Simulation summary

r²SCAN predicts that a Zn atom (neighbours O at 1.94, 1.99 and 2.12 Å; H at 1.54 Å; nearest metal Zn at 3.05 Å; 1.54 Å from the defect) at an O vacancy holding one H (charge -1; as H on metal; the missing O was bonded to 2 Ga and 2 Zn; nearest metals Zn at 2.0 Å, Ga at 2.0 Å, Zn at 2.0 Å, Ga at 2.4 Å and Zn at 3.3 Å) in amorphous InGaZnO4 (remark: such values missed their lab check; a learned potential made the glass; metals trap two of the electrons, and in HSE06 such forms are almost never as stable as charge +1) has a ⁶⁷Zn quadrupolar coupling constant C_Q of -30.6 MHz and an electric-field-gradient (EFG) asymmetry η of 0.71.